When an interstitial Cl atom (Clᵢ) in vanadium aluminum carbide in P6₃/mmc, #194 (lowest-energy site, Cl coordinated by 3 Al and 2 V, relative to gas-phase Cl₂) is calculated with r²SCAN+rVV10 on rescaled r²SCAN geometries (remark: not checked against measurements), the solution energy (without zero-point energy) is 3.08 eV and the solution energy (with zero-point energy from r2SCAN) is 3.12 eV.
We ran DFT-HSE06 on interstitial H near the interface of Al2O3 on Si(001) (0.0 Å into the amorphous Al2O3 from interface 2, the lower (001) face of Si against Al2O3, bonded to 1 Si at charge +1, bonded to 1 Si at charge -1, Fermi level at the VBM of Si, against H2 molecules) (remark: one site in one model; its rebonding leaves an atom further out short of a bond; not checked against measurements) and found that its formation energy (charge 0) is 1.32 eV.
We ran DFT-r2SCAN on vanadium (V, which isn't a vacancy) on Si's site next to a vacancy of C in 4H-SiC in P63mc (on the hexagonal site of C and the hexagonal site of Si, net spin 1 μB at charge +2 and 2 μB at charge +1, in a metastable form at charge +2) (remark: one charge would lose its carrier to a band; such barriers missed their lab check, and real ones can be far lower) and found that its classical capture barrier from the configuration-coordinate curves (hole capture at charge +1) is 0.18 eV and its Marcus capture barrier (hole capture at charge +1) is 0.18 eV.
When Ge on Al's site next to interstitial O in alpha-Al2O3 in R-3c (charge 0, spin 1/2, about C1 symmetry, nucleus: O with 3 Al at 1.83 to 2.03 Å and 1 Ge at 1.88 Å, 3.89 Å from the atom with the most spin) is calculated with DFT-HSE06 (remark: this charge is never the stable one), the principal ¹⁷O hyperfine value (smallest in size) is -16.5 MHz, the principal ¹⁷O hyperfine value (middle in size) is -16.7 MHz, the principal ¹⁷O hyperfine value (largest in size) is -34.5 MHz and the core-polarization part of the isotropic ¹⁷O hyperfine coupling is 4.29 MHz.
When an O atom (bonded to 1 In and 2 Ga; 2.92 Å from the defect) at an O vacancy holding one H (charge +1; as H on metal; the missing O was bonded to 1 In, 1 Ga and 1 Zn; nearest metals Ga at 1.9 Å, In at 2.2 Å, Zn at 2.2 Å, Ga at 3.4 Å and Ga at 3.6 Å) in amorphous In-Ga-Zn-O (In:Ga:Zn = 1:4:1) is calculated with LAK on r²SCAN geometries (remark: such values missed their lab check; a learned potential made the glass), the quadrupole coupling C_Q of ¹⁷O is 5.32 MHz.
When Ca on Hf's site next to interstitial H in monoclinic HfO2 in P21/c (net spin 1 μB at charge -2 and 0 μB at charge -3, in a metastable form at charge -2) is calculated with r²SCAN + one-dimensional multiphonon theory with HSE06 coupling (remark: one charge is never the lowest (negative U); the pair isn't bound at some charges; the host also self-traps holes; from an extrapolated curve; other routes probably dominate; near or past the s-wave limit, so it only shows fast capture; depends on where the coupling is taken; such values missed their lab check badly, and real capture can be far faster), the direct multiphonon capture cross-section at 300 K (hole capture at charge -3) is 6.4e-14 cm².
When La incorporated on the Hf sublattice (La_{Hf}) in hafnium silicate in I4₁/amd, #141 (charge +1, spin 1, about C1 symmetry, nucleus: Hf with 8 O at 2.04 to 2.29 Å, 2.08 Å from the atom with the most spin, mean of 2 alike) is calculated with DD-PBE0 on HSE06 geometries (remark: the defect's images may have set the spin's place; the isotropic part lacks core polarization), the isotropic ¹⁷⁷Hf hyperfine coupling a is -9.15 MHz and the axial ¹⁷⁷Hf hyperfine coupling b (A∥ = a + 2b) is -0.31 MHz.
When the ligand transfer F* + AlCl(CH3)2 → CH3* + AlFCl(CH3), which hands CH3 to a top Sc atom (originally bonded to 5 F; already with 2 CH3 in place of as many F) on five-coordinate site of ScF₃(100) (periodic surface cell, 1.62 nm² in area) is calculated with ωB97M-V//r²SCAN+rVV10 (remark: not checked against measurements), the adsorption energy before reaction (negative if bound) is -2.47 eV.
When the reaction SiH2Cl2* → SiH2Cl* + Cl* on Si-terminated TaSi2(10-12) precovered with 3.9 N(CH3)2 per nm² (1.53 nm² cell) is calculated with optB88-vdW//rev-vdW-DF2 (remark: not checked against measurements; an adsorbed state may be short-lived; it may split as it lands; the layer rearranges into a higher form than its reference, and a lower one may exist), the reaction energy (each species adsorbed separately) is -0.22 eV.
When 2H-MoS₂ (P63/mmc) substitutionally doped with iodine to 3.7×10²⁰ cm⁻³ (1% of the sulfur sites) (non-SOC calculation, bulk layered phase, ordered array of charge-neutral dopants, undoped lattice constants from r2SCAN+rVV10) is calculated with LAK on r²SCAN+rVV10 geometries (remark: not checked against measurements), the calculated band gap of the undoped host is 1.080 eV.
We ran HSE06 on r²SCAN geometries on Mg_Si at the 60° perfect dislocation in silicon in Fd3̄m, #227 (Burgers vector 1/2⟨110⟩, line along ⟨110⟩, glide plane (111), core structure: glide set, with a 5/7 ring and its core atoms paired along the line, one defect per 15.4 Å of line) (remark: the same calculation in r2SCAN missed its lab check) and found that its binding energy to the dislocation (positive if they attract, Fermi level 0.23 eV above the valence band) is 2.24 eV and its binding energy to the dislocation (positive if they attract, Fermi level 0.73 eV above the valence band) is 1.73 eV.
When Nb_Rh at the Σ3 (112)[11̄0] STGB in CsCl-type RhAl (1 solute atom per 0.87 nm²) is calculated with DFT-PBEsol (remark: not checked against measurements), the segregation energy from a substitutional site in bulk RhAl (negative if bound) (most stable site) is -1.00 eV.
We ran finite-field PBEsol on those unreacted O-H bonds that were held in place (4 per cell) around the step Hf-O-H* + InMe3 → Hf-O-InMe2* + CH4 (earlier: HfCl4 binds at O-H and loses Cl as HCl, then H2O replaces the grafted group's Cl with OH, releasing HCl (three times)) on SiO₂(101) (α-cristobalite, 4.9 single silanols/nm²) (computational cell 1.6 nm² in area) (remark: not checked against measurements; noisy force constants; each bond is taken as a local mode) and found that its summed infrared intensity of their stretches (before the step, field normal to the surface) is 32 km/mol.
We ran HISS on interstitial C near the polar-face SiO₂/4H-SiC interfaces, model 3 (1.9 Å into the 4H-SiC from interface 1 (4H-SiC Si face (0001) against SiO₂), q=+2 bonding 1 C + 2 Si, q=-2 bonding 4 Si) (remark: one site in one model; shallow levels aren't counted; the defect moves or rebonds away from this site; its depth differs with its charge) and found that its stable charge with the Fermi level at the VBM of 4H-SiC is 2 e and its stable charge with the Fermi level at the CBM of 4H-SiC is -2 e.
We ran PBE0-D3(BJ)//ωB97X-D3(BJ) on the gas-phase ion-pair formation e⁻ + SeMe(OSiMe3) → SeMe⁻ + OSiMe3⁺ (rearranged) + e⁻ (remark: not checked against measurements) and found that its thermochemical threshold energy at 0 K is 7.10 eV.
We ran DFT-HSE06 on a Be–Mn defect pair (Beᵢ–Mn_{Ga}) in gallium nitride (charge +2, spin 2, about Cs symmetry, nucleus: Ga with 4 N at 1.94 to 1.98 Å, 3.15 Å from the atom with the most spin, mean of 2 alike) (remark: the isotropic part lacks core polarization) and found that its principal ⁶⁹Ga hyperfine value (smallest in size) is 8.29 MHz, its principal ⁶⁹Ga hyperfine value (middle in size) is 8.58 MHz and its principal ⁶⁹Ga hyperfine value (largest in size) is 10.3 MHz.
When InSb (F-43m) with Ca on 3.12% of the In sites (4.5×10²⁰ cm⁻³) (periodic array of neutral dopants, at the undoped r2SCAN+rVV10 lattice, no spin-orbit coupling) is calculated with HSE06 on r²SCAN geometries (remark: this method missed its lab check), the rise of the absorption edge is 0.451 eV, the optical effective mass of the holes is 0.413 m_e and the unscreened plasma energy is 1.23 eV.
We ran PBEsol on HSE06 geometries on a vacancy–Zr defect pair (V_{O}–Zr_{La}) in hexagonal lanthanum oxide (charge 0, spin 1/2, on the O site with 4 La at a mean 2.39 Å, about Cs symmetry, nucleus: La with 6 O at 2.37 to 2.78 Å, 3.51 Å from the atom with the most spin, mean of 2 alike) (remark: this charge is never the stable one) and found that its net spin on the atom (in its Voronoi cell) is 0.100 electrons.
When polar orthorhombic (Pca21) Hf0.5Zr0.5O2 with Ga on 3.12% of the cation sites and P on 3.12% of the cation sites (stress-free, one quasi-random Hf15Zr15GaPO64 cell) is calculated with DFT-HSE06 (remark: not checked against measurements), the mean optical permittivity is 4.46.
We ran TASK on r²SCAN geometries on Zn2SnO4 (P4122) with Sb on 12.5% of the Zn sites (3.1×10²¹ cm⁻³) (periodic array of neutral dopants, site beside 4 O, at the undoped r2SCAN lattice, site symmetry 2, no spin-orbit coupling) (remark: the same calculation in HSE06 missed its lab check) and found that its calculated change in the band gap on doping (between the host-like band edges) is 0.582 eV.
We ran ωB97X-D3(BJ) on the TS of the oxidative addition RuH₂(PF₃)₃(g) + Si₂H₆(g) → RuH₂(SiH₃)₂(PF₃)₃(g) (via the spin-singlet route) and found that its Si-Si distance (breaking bond) is 2.36 Å, its Si-Si Mayer bond order (breaking bond) is 0.85, its Ru-Si distance (shorter forming bond) is 2.87 Å, its Ru-Si Mayer bond order (shorter forming bond) is 0.26, its Ru-Si distance (longer forming bond) is 3.02 Å and its Ru-Si Mayer bond order (longer forming bond) is 0.21.
We ran LAK on r²SCAN geometries on an O atom (bonded to 3 In and 1 Zn; 2.94 Å from the defect) at interstitial H (charge -1; as H on metal; nearest metals In at 1.8 Å, In at 2.1 Å, Ga at 2.7 Å, Ga at 2.8 Å and In at 3.2 Å) in amorphous In-Ga-Zn-O (In:Ga:Zn = 2:3:1) (remark: such values missed their lab check; a learned potential made the glass; the structure isn't a minimum in HSE06; usually not the lowest form at this charge; includes a lasting rearrangement of the glass) and found that its quadrupole coupling C_Q of ¹⁷O is -2.66 MHz.
When an O atom (neighbours In at 2.07 Å (which has 4 O), In at 2.14 Å (5 O), In at 2.17 Å (5 O); 2.42 Å from the defect) at an O vacancy (charge 0; the missing O was bonded to 4 In; nearest metals In at 1.8 Å, In at 2.0 Å, In at 2.4 Å, In at 2.7 Å and In at 3.9 Å) in amorphous In-Ga-Zn-O (In:Ga:Zn = 10:1:1) is calculated with LAK with a full core hole on r²SCAN geometries (remark: such values missed their lab check; a learned potential made the glass), the shift of the onset of the O K-edge absorption (relative to the same atom without the defect) is -0.40 eV and the shift of the centroid of the O K-edge absorption (relative to the same atom without the defect) is -0.24 eV.
We ran LAK on r²SCAN geometries on CdTe (F-43m) with Cu replacing 3.12% of the Cd atoms (4.5×10²⁰ cm⁻³) (ordered doping with neutral centers, lattice parameters constrained to undoped r2SCAN+rVV10 values, excluding spin-orbit coupling) (remark: not checked against measurements) and found that its shift on doping of the lowest level into which the valence band edge splits (minority spin) is -0.382 eV, its spectral weight of the lowest level into which the valence band edge splits (minority spin) is 15 %, its shift on doping of the second-lowest level into which the valence band edge splits (minority spin) is 0.143 eV and its spectral weight of the second-lowest level into which the valence band edge splits (minority spin) is 83 %.